DFT results

Crystal, Space group, System, Functional, Remark, Frequency of the lowest Γ-point optical mode (negative values denote imaginary frequencies) [cm^-1]
CuLaOS, "P4/nmm, tetragonal", -, PET-OMAD-S+D3(BJ) (machine-learned potential), doubtful: it relaxed to a cell whose proportions differ from the given one's by over 8%, 34.07
GeSiO4, F-43m, at 5 GPa, GGA-PBE, -, -172.4
TaAlO4, "Cmmm, orthorhombic", at 9 GPa, DFT-LDA, -, 114.9
TiO2, "Fm-3m, cubic", constrained to the HfO2 lattice, GGA-PBEsol, -, -239.4
WTeO6, P4mm, -, GGA-PBEsol, -, -110.8
orthorhombic InS, Pnnm, -, GGA-PBEsol, -, 42.03
RuTiBa2O6, "Fm-3m, cubic", -, GGA-PBEsol, -, 128.3
Ga3AlP4, P-4m2, -, DFT-LDA, -, 82.28
LuYTa2O8, P2, -, SevenNet-l3i5 (machine-learned potential), -, 69.91
ordered Mg0.5Cd0.5Cl2, -, nanosheet, PET-OMAD-S (machine-learned potential), -, 67.94
L10 PtZn, P4/mmm, "+1% biaxial strain in the (001) plane, other dimensions held", GGA-PBE, -, 142.9
In2NAs, "Pmn21, orthorhombic", -, PBE+D3(BJ), -, 34.41
W3Nb, "Fm-3m, cubic", -, GGA-PBE, -, 166.8
SiO2, "I4/mcm, tetragonal", -, PBE+D3(BJ), -, 189.3
PdCo3, Cmmm, -, GGA-PBEsol, -, 78.78
SnPbSeTe, "R3m, rhombohedral", -, DFT-LDA, -, 27.22